tetragonal Mo4Sc3 (I4/mmm)
functional: DFT (r2SCAN)
electronic DOS in a window of about ±0.2 eV centered on the Fermi energy: 0.909 states/eV per atom

FeIr2 (P-3m1), (11-20) surface, 4.0 Å film
functional: DFT-PBEsol
specific surface energy: 3.15 J/m^2